## Nb4Se3S5 [Cm]
r2SCAN-L results
remark: doubtful: it includes the strain energy of another functional's geometry
mixing enthalpy with respect to P-3m1 NbSe₂ and P-3m1 NbS₂: -0.553 meV/atom

## rhombohedral Te₃As₄ [R-3m]
r2SCAN+D3(BJ) results
remark: doubtful
near-Fermi-level density of states (DOS, window half-width ≈ 0.4 eV): 0.220 states/eV per atom

## HfRhSn [P-62c], neutral Rh vacancy (10-fold site), 36-atom cell, from the pure elements
PET-OMat-S (machine-learned potential) results
ΔEf: 2.66 eV

## Y5PtTe4 [I4/mmm], (110) surface, 11.9 Å film
BEEF-vdW results
near-Fermi-level density of states (DOS, window half-width ≈ 0.2 eV): 0.641 states/eV per atom

## hexagonal Bi₂GaZr₆ [P-62m], (10-10) facet, 6.6 Å film
DFT (PBEsol) results
surface energy: 1.51 J/m²

## tetragonal Ta₄Zn₃CaN₄O₈ [P-42m]
r2SCAN meta-GGA results
hole effective mass mh* harmonically averaged over directions: 0.407 m0

## rhombohedral ordered GeS₀.₂₅Se₀.₂₅Te₀.₅ [R3m], neutral germanium antisite on the sulfur site (Ge_S), 32-atom cell
r2SCAN meta-GGA results
theoretical ε(lowest unoccupied) − ε(highest occupied): 0.000 eV

## FrAgS [Cmcm]
HSE06 hybrid DFT results
theoretical minimum vertical band gap: 2.841 eV

## NaAgF2 [R-3m], Mg substituting for Na, 1 in 7
HSE06 hybrid DFT results
remark: doubtful: it includes the strain energy of another functional's geometry
substitution energy E_sub: -1.50 eV

## Mg2ZrIr3 [Cmmm]
DFT-LDA results
near-Fermi-level density of states (DOS, window half-width ≈ 0.4 eV): 0.295 states/eV per atom

## orthorhombic InZr₅ [Cmmm]
N12 results
near-Fermi-level density of states (DOS, window half-width ≈ 0.2 eV): 1.199 states/eV per atom

## In3Ga3STe5 [Cm], sheet, 1 layer
r2SCAN+D3(BJ) results
average nearest-neighbor distance: 2.597 angstrom
separation of the outermost nuclei along the surface normal: 5.477 angstrom
unit cell dimension a: 4.120 angstrom
cell parameter along the b axis: 23.96 angstrom